Simulation summary

r2SCAN shifted to the HSE06 gap gives Pb2CdUO6 (P21/c, #14) an onset of direct absorption at 1 per μm of 3.37 eV, a calculated onset above band gap of 0.12 eV, an onset of direct absorption at 10 per μm of 4.37 eV, a direct absorption at 589 nm of 0.00 per μm and an efficiency of an ideal solar cell 0.5 μm thick by direct absorption of 1.9 %.
r2SCAN shifted to the HSE06 gap gives KNaCuP2O7 (P21/c) an onset of direct absorption at 1 per μm of 4.36 eV, a calculated onset above band gap of 0.00 eV, an onset of direct absorption at 10 per μm of 4.38 eV, a direct absorption at 589 nm of 0.00 per μm and an efficiency of an ideal solar cell 0.5 μm thick by direct absorption of 0.0 %.
r2SCAN+U shifted to the HSE06 gap gives Ti2VO6 (P42/mnm, #136) an onset of direct absorption at 1 per μm of 2.88 eV, a calculated onset above band gap of 0.09 eV, an onset of direct absorption at 10 per μm of 3.99 eV, a direct absorption at 589 nm of 0.00 per μm and an efficiency of an ideal solar cell 0.5 μm thick by direct absorption of 4.9 %.
r2SCAN+rVV10 shifted to the HSE06 gap gives C4H8AgBF4S2 (P-1, #2) an onset of direct absorption at 1 per μm of 4.06 eV, a calculated onset above band gap of 0.01 eV, an onset of direct absorption at 10 per μm of 5.04 eV, a direct absorption at 589 nm of 0.00 per μm and an efficiency of an ideal solar cell 0.5 μm thick by direct absorption of 0.0 %.
r2SCAN shifted to the HSE06 gap+SOC gives BiAsO4 (Cmcm, #63) an onset of direct absorption at 1 per μm of 4.35 eV, a calculated onset above band gap of 0.10 eV, an onset of direct absorption at 10 per μm of 4.39 eV, a direct absorption at 589 nm of 0.00 per μm and an efficiency of an ideal solar cell 0.5 μm thick by direct absorption of 0.0 %.
r2SCAN+U shifted to the HSE06 gap predicts that CoGeO3 (C2/c) has an onset of direct absorption at 1 per μm of 3.98 eV, a calculated onset above band gap of 1.05 eV, an onset of direct absorption at 10 per μm of 4.80 eV, a direct absorption at 589 nm of 0.00 per μm and an efficiency of an ideal solar cell 0.5 μm thick by direct absorption of 0.4 %.
r2SCAN shifted to the HSE06 gap gives BiGaTeO6 (P312, #149) an onset of direct absorption at 1 per μm of 3.78 eV, a calculated onset above band gap of 0.20 eV, an onset of direct absorption at 10 per μm of 4.29 eV, a direct absorption at 589 nm of 0.00 per μm and an efficiency of an ideal solar cell 0.5 μm thick by direct absorption of 0.3 %.
r2SCAN+U+rVV10 shifted to the HSE06 gap gives RbCaMnBr5 (C2/c, #15) an onset of direct absorption at 1 per μm of 5.31 eV, a calculated onset above band gap of 0.09 eV, an onset of direct absorption at 10 per μm of 5.62 eV, a direct absorption at 589 nm of 0.00 per μm and an efficiency of an ideal solar cell 0.5 μm thick by direct absorption of 0.0 %.